According to r2SCAN+rVV10, Pbca HfO₂ doped with 3.12% Ca on the cation sublattice, with 1.56% charge-compensating plus 1.56% uncompensated vacancies on the O sublattice (zero external stress, random alloy modelled by one Hf₃₁CaO₆₂ SQS) has an average AIM (Bader) charge of Ca of 1.58 e, an average AIM (Bader) charge of Hf of 2.69 e and an average AIM (Bader) charge of O of -1.37 e.
According to r2SCAN+rVV10, Pca2₁ ZrO₂ with 3.12% Ca on cation sites, compensated by vacancies on 1.56% of O sites (zero external stress, random alloy modelled by one Zr₃₁CaO₆₃ SQS) has an average AIM (Bader) charge of Ca of 1.58 e, an average AIM (Bader) charge of Zr of 2.69 e and an average AIM (Bader) charge of O of -1.35 e.
At the r2SCAN+rVV10 level, polar orthorhombic (Pca21) HfO2 with Ca on 6.25% of the cation sites and compensating vacancies on 3.12% of the O sites ((111) film at +2% biaxial strain, one quasi-random Hf30Ca2O62 cell) shows an average AIM (Bader) charge of Ca of 1.59 e, an average AIM (Bader) charge of Hf of 2.73 e and an average AIM (Bader) charge of O of -1.37 e.
At the r2SCAN+rVV10 level, calcium-doped ZrO₂, antipolar orthorhombic phase (Pbca), 3.12% of cation sites doped, 1.56% of oxygen sites vacant as compensation (in-plane lattice fixed to the polar phase's (111) plane at -1% biaxial strain, most stable orientation of this phase, one Zr₃₁CaO₆₃ special quasirandom structure) shows an average AIM (Bader) charge of Ca of 1.58 e, an average AIM (Bader) charge of Zr of 2.69 e and an average AIM (Bader) charge of O of -1.35 e.